Simulation summary

[ωB97X-D3(BJ)] gas-phase ligand transfer V(N(CH3)2)4 + Si2H6 -> VH(N(CH3)2)3 + CH3N(CH3)SiH2SiH3: d(V-N) for the reacting bond of reactant 1 = 1.85 Å, Mayer bond order (MBO) of the reactive V–N bond in the first reactant = 0.95, Hirshfeld charge of V in the first reactant = 0.43 e, d(Si–H) of the reacting bond in the second reactant = 1.49 Å, Si-H Mayer BO (reacting bond, reactant 2) = 0.95, Hirshfeld charge of the reacting Si atom in the second reactant = 0.2 e